Within GGA-PBEsol, the ScPtPdIn (110) surface [F4̄3m] (thickness t = 4.6 Å) is found to have a work function φ of 3.92 eV.

Within LDA, the Zr₂Al₃ (100) surface [Fdd2] (thickness t = 11.9 Å) is found to have a work function φ of 4.04 eV.

Within GGA-PBEsol, the ScPd₂Ga (101̄0) surface [P6₃/mmc] (thickness t = 7.4 Å) is found to have a work function φ of 3.98 eV.

Within GGA-PBEsol, the PoGa₂Se₄ (100) surface [I4/m] (thickness t = 3.8 Å) is found to have a work function φ of 5.89 eV.

The (010) surface of CsVSSe2 [P-1] (19.7 Å film) was studied in GGA-PBEsol, where its work function φ equals 3.33 eV.

Within HISS, the Fe₂Al (110) surface [I4/mmm] (thickness t = 10.1 Å) is found to have a work function φ of 4.45 eV.

the C54 TiSi₂ (110) surface (thickness t = 8.2 Å) was studied in r2SCAN+D3(BJ), where its work function φ equals 3.98 eV. In experiments on TiSi2 (Fddd), the work function is 3.95 eV.

The (001) surface of BaPdZn2 [Cmcm] (11.3 Å film) was studied in HSE, where its work function φ equals 3.35 eV.

Within BLYP, the (100) surface of Ir2Co [C2/m] (9.3 Å film) is found to have a work function φ of 4.54 eV.

Within HSE, the ScV₂B₆ (101̄0) surface [P6/mmm] (thickness t = 13.6 Å) is found to have a work function φ of 5.57 eV.

Within HSE, a (110)-oriented slab of NbRhAl₂ (ca. 8 Å thick, in the ordered crystal's own setting, outermost Al sites occupied by Co) (remark: doubtful: the result may owe much to the strain of another method's geometry) is found to have a work function φ of 4.08 eV.

A nanosheet of WSnS₄ [Pmmn] (2L) was studied in r2SCAN+rVV10+SOC, where its work function φ equals 6.06 eV.

Within r²SCAN, the (110) surface of ZrPtIn [F-43m] (9.0 Å film) is found to have a work function φ of 3.94 eV.

A (101)-oriented slab of PtTe (roughly 14 angstroms thick) was studied in SOGGA, where its work function φ equals 4.69 eV.

Within HSE, a (101̄0)-oriented slab of Hf₃RhCo₂Al₃ (ca. 12 Å thick, in the ordered crystal's own setting, outermost Hf sites occupied by Ti) is found to have a work function φ of 3.96 eV.

Within LDA, the ZnGaSnSb₃ (100) surface [Imm2] (thickness t = 8.8 Å) is found to have a work function φ of 4.66 eV.

the Mo₃Cr (110) surface [P4/mmm] (thickness t = 6.5 Å) was studied in HISS, where its work function φ equals 4.76 eV.

A (100)-oriented slab of ZnIn₈ (film thickness ~10 Å, {110}-oriented with respect to the parent cubic axes, Al in place of the outermost In) was studied in GGA-PBEsol, where its work function φ equals 3.92 eV.

the YNi₄As₂ (001) surface [P4₂/mnm] (thickness t = 3.7 Å) was studied in HSE, where its work function φ equals 4.42 eV.

A (11-20) film of Ca2LaAg2Ge2 (about 11 Å thick (on the ordered crystal's own axes), with Au for the outermost Ag) was studied in HSEsol, where its work function φ equals 3.32 eV.

the ordered ScAs₀.₅Sb₀.₅ (110) surface [P4/mmm] (thickness t = 14.0 Å) was studied in GGA-PBEsol, where its work function φ equals 4.45 eV.

Within HISS, the LaScGa₂ (110) surface [Fm3̄m] (thickness t = 12.5 Å) is found to have a work function φ of 3.59 eV.

the Ca₂YAu₂AgIn₃ (010) surface [Amm2] (thickness t = 20.3 Å) was studied in GGA-PBEsol, where its work function φ equals 3.21 eV.

Within HSE, the Pt₂CuGa (100) surface [I4/mmm] (thickness t = 7.9 Å) is found to have a work function φ of 4.88 eV.

A (110)-oriented slab of Cr₄Al (film thickness ~9 Å, {310}-oriented with respect to the parent cubic axes, V in place of the outermost Cr) was studied in GGA-PBEsol, where its work function φ equals 3.84 eV.

the Sr₃InAlSi₂ (010) surface [Imm2] (thickness t = 7.2 Å) was studied in LDA, where its work function φ equals 2.47 eV.

Within vdW-DF3-opt1, the Sr₂MgPt₂Sn₃ (010) surface [Cm] (thickness t = 8.8 Å) is found to have a work function φ of 3.87 eV.

the Sc₅Sb₄S (001) surface [I4/mmm] (thickness t = 14.2 Å) was studied in r2SCAN+D3(BJ)-ATM+SOC, where its work function φ equals 4.02 eV.

The (101) surface of Ba5Sr4Mg [P4/mmm] (17.2 Å film) was studied in r²SCAN, where its work function φ equals 2.40 eV.

Within GGA-PBEsol, a (110)-oriented slab of Ni₂AgSi (ca. 8 Å thick, in the ordered crystal's own setting, outermost Ag sites occupied by Zn) is found to have a work function φ of 4.67 eV.

The (010) surface of Ba2IrPdIn4 [Amm2] (9.0 Å film) was studied in HSE, where its work function φ equals 3.25 eV.

The (11-20) surface of Ti2RhC [R-3m] (4.4 Å film) was studied in r2SCAN+SOC, where its work function φ equals 3.73 eV.